Within rVV10, SnGeSe2 (R-3m) (+5.4% shear strain between [11-20] and [1-100]) is found to have a strain-induced change in total energy of 8.262 meV/atom and a shear stress τ of 1.866 GPa.